## Ca2Nb2O7 in C2/m
r²SCAN+D3(BJ) results
remark: doubtful
electron effective mass m*: 2.67 mₑ

## LiAlSn2O6 in R3
SevenNet-0+D3(BJ) (machine-learned potential) results
lowest ω_opt(Γ) (< 0 if imaginary): 162.9 cm-1

## NbVIr2 in P4/mmm
DFT-PBEsol results
mean ρ0 × λ over crystal directions: 6.822 10⁻¹⁶ Ω m²
in-plane ρλ product: 5.314 10⁻¹⁶ Ω m²
product of resistivity and electron mean free path along the c direction: 15.77 10⁻¹⁶ Ω m²
νH: 0.307
isotropic aggregate VP: 5.533 km/s
vt (polycrystal): 2.918 km/s

## K2Ga2GeO6 in C2/m, under 9 GPa pressure
DD-r²SCANH results
theoretical minimum direct energy gap: 7.666 eV

## HfTaRh2 in P-1
PET-OMat-S (machine-learned potential) results
Debye temperature derived from elastic moduli: 257.2 K

## zinc-blende MnTe
hybrid DFT (HSE06) results
a-axis lattice constant: 6.419 angstrom
ρ_calc: 4.584 g/cc
mean nearest-neighbor separation: 2.780 angstrom
mean separation ⟨d⟩ between manganese and its 4 closest neighbors: 2.780 angstrom
lab value: a = 6.338 Å (α, zinc blende, 298 K); MnTe (hexagonal, P63/mmc): density = 6 g/cm³ (298 K)

## Ag2HgGeTe4 in I-4, -1.5% biaxial strain in the (001) plane
MACE-MPA-0 (machine-learned potential) results
lowest ω_opt(Γ) (< 0 if imaginary): 26.97 cm-1

## CuAg in P-3m1
r²SCAN+SOC results
E_form: 0.1 eV atom⁻¹

## GaAl2P2As in Imm2
DD-RSH-CAM results
theoretical minimum direct energy gap: 2.456 eV

## Ba3Al2Zn in P4/mmm
DFT (r2SCAN) results
volume per atom: 35 Å^3/atom

## NbWRuC3 in Amm2
PET-MAD-S 1.6 (machine-learned potential) results
Hill shear modulus: 162.1 GPa
VRH Young's modulus: 405.5 GPa
νH: 0.251
isotropic aggregate VP: 6.701 km/s
vt (polycrystal): 3.865 km/s
Debye temperature derived from elastic moduli: 582.5 K

## KNaC2N2 in C2/c
DFT (LDA) results
remark: doubtful: it includes the strain energy of another functional's geometry
E_form: -0.2 eV atom⁻¹

## Pb4CdSTe4 in R-3m
DFT (r2SCAN) results
E_form: -0.5 eV atom⁻¹

## half-Heusler HfRhSb in F-43m
rSCAN results
theoretical minimum direct energy gap: 1.940 eV

## Pb2Sn2CdTe5 in P3m1
hybrid DFT (HSE06) results
theoretical Eg: 1.1 eV

## Cu2GeTe3 in Imm2
r²SCAN+SOC results
density of states within about 0.2 eV of the Fermi energy: 0.142 states/eV per atom

## NiCu in C2/m
hybrid DFT (HSE06) results
volume per atom: 11 Å^3/atom

## LiBiTi2O6 in P4mm
PBE0 results
theoretical Eg: 4.7 eV

## V3C2N in Immm, +1.5% biaxial strain in the (001) plane
GFN1-xTB (tight binding) results
remark: without LO-TO splitting
highest-frequency Γ mode without LO–TO splitting: 508 cm-1

## YScV2O8 in I-4
hybrid DFT (HSE06) results
theoretical Eg: 4.0 eV

## ZrRuPdSi2 in I-4m2
hybrid DFT (HSE06) results
density of states within about 0.2 eV of the Fermi energy: 0.324 states/eV per atom

## MgZn4S3Te2 in Imm2
DFT-PBEsol results
remark: doubtful
static k value: 10

## TaNb2C2 in Immm, on the lattice of ZrNb2C2
DFT (r2SCAN) results
density of states within about 0.2 eV of the Fermi energy: 0.451 states/eV per atom
Drude plasma energy ħω_p averaged over directions: 4.302 eV
mean ρ0 × λ over crystal directions: 13.82 10⁻¹⁶ Ω m²

## delafossite YCuO2 in R-3m
PBEsol+U results
volume per atom: 15 Å^3/atom

## LaIr2Ga2 in I4/mmm
vdW-DF results
density of states within about 0.2 eV of the Fermi energy: 0.454 states/eV per atom

## TaGeSe2 in P-6m2
DFT-PBEsol results
remark: without LO-TO splitting
highest-frequency Γ mode without LO–TO splitting: 286 cm-1

## Mg6TiNb2Pb3 in C2/m
hybrid DFT (HSE06) results
density of states within about 0.4 eV of the Fermi energy: 0.411 states/eV per atom
mixing energy relative to Mg2TiPb and Mg2NbPb in the P4/mmm structure: -3.647 meV/atom

## anosovite-type Ta3N5, under biaxial strain of +2.25% in the (010) plane, other dimensions fixed
DFT-PBEsol results
theoretical Eg: 1.0 eV

## ScTlS2 in R-3m
DFT-PBEsol results
remark: doubtful: two programs disagree under PBEsol
electron effective mass m*: 0.89 mₑ

## In2GaAl3Sb6 in P31m
DFT (r2SCAN) results
remark: doubtful
mean electronic dielectric constant ε∞: 11.79
directionally averaged long-wavelength refractive index: 3.433

## Y2Zr2Ag in I4/mmm
DFT (r2SCAN) results
remark: without LO-TO splitting
highest-frequency Γ mode without LO–TO splitting: 167 cm-1

## Cu2La2Sb2N in I4/mmm
r²SCAN+D3(BJ) results
volume per atom: 22 Å^3/atom